compound, symmetry, case, method, remark, result
B4PAsSb2, I-42m, -, GGA-PBEsol, -, formation energy 0.15 eV per atom
Ti6Si2C, P-62m, -, r²SCAN, -, ρ(300 K) 19.6 μΩ·cm
Si2Te5, C2/m, -, GGA-PBEsol, doubtful: it relaxed to a cell whose proportions differ from the given one's by over 8%, atomic volume 29.7 Å^3/atom
FeCo4, I4/m, -, PBEsol+DMFT, -, calculated VBM–CBM gap 0.00 eV
ordered AlP0.8Sb0.2, Cm, -, r²SCAN, -, directionally averaged hole effective mass (harmonic mean) 0.352 m₀
CdTlF6, R-3, -, HSE12s, -, mean density of states in a window of roughly ±0.2 eV centred on EF 0.347 states/eV per atom
ordered Sr0.5Ca0.5AgCuSi2, C222, -, HSE, -, mean density of states in a window of roughly ±0.2 eV centred on EF 0.243 states/eV per atom
MoAlOCl4, C2, on the lattice of MoTlOCl4, PBEsol+DMFT, -, maximum PM-phase persistent d-shell moment 2.827 Bohr magnetons; largest unscreened (instantaneous) d-shell local moment 3.058 Bohr magnetons
Ru2CoAl3, P-3m1, -, GGA-PBEsol, -, ρ(300 K) 10.1 μΩ·cm
KGeSb, P63mc, -, TASK, -, calculated VBM–CBM gap 1.20 eV
Na2YAgI6, R3, -, GGA-PBEsol, -, a 7.777 Å; c lattice constant 21.59 Å; theoretical density 4.423 g/cc; mean nearest-neighbour (NN) spacing 2.890 Å; avg. NN distance (I) 2.834 Å
ordered CaIn0.5Ga0.5P, P4mm, at 3 GPa, HSE, -, atomic volume 23.3 Å^3/atom